DFT results

Si [Fd-3m], ordered alloy with As on 1 of 8 Si sites, neutral Si7As cell of symmetry P-43m, in shear on (111) along [11-2], other stresses relaxed
functional: HSE06 on r2SCAN geometries
remark: on a coarse k-mesh that may miss the band edges
band gap at the r2SCAN peak stress (highest occupied to lowest unoccupied level, zero if the solute adds carriers): 0.00 eV